Computed values

r²SCAN predicts that NbSc3B6 in Amm2, no. 38 has a B_0 of 192 GPa.

r²SCAN+D4 predicts that HfGeSe3 in R3m, no. 160 has a B_0 of 25 GPa.

r²SCAN gives In3BiPbTl2S8 in C2/m, no. 12 a B_0 of 51 GPa.

r²SCAN predicts that YBiAl2O6 in R3 has a B_0 of 164 GPa.

r²SCAN predicts that Mn2CoIr6Ga2Ge in Immm has a B_0 of 246 GPa.

GGA-PBEsol gives TiO2 in C2/m a B_0 of 81 GPa. When TiO2 (rutile, P42/mnm) is measured, the bulk modulus is 215 GPa.

r²SCAN gives Al2Co7Fe2B8 in I-4m2, no. 119 a B_0 of 254 GPa.

r²SCAN gives Ga3Ir3P4 in Im-3m, no. 229 a B_0 of 178 GPa.